Y2CH2 in P-3m1 by HSE06+D3 -> magnetic moment per atom 0.0 Bohr magnetons per atom
ε-VO5P in No. 9 by DFT-r2SCAN -> total (electronic + ionic) dielectric constant 12
K2ThV2O8 in R-3m by DFT-PBEsol -> theoretical density 4.68 g cm⁻³
NiWSiP in No. 186 by r2SCAN with spin-orbit coupling -> average band spin splitting at the Fermi energy calculated with r2SCAN 21 meV